{"compound": "NbRuIrCo", "space_group": "Pmmm, orthorhombic", "system": "at 1.5 GPa", "method": "HISS", "calculated bandgap [eV]": 0.00}
{"compound": "Mg2Sn2P3As", "space_group": "C2", "system": "+0.75% biaxial strain in the (001) plane", "method": "HISS", "calculated bandgap [eV]": 2.35}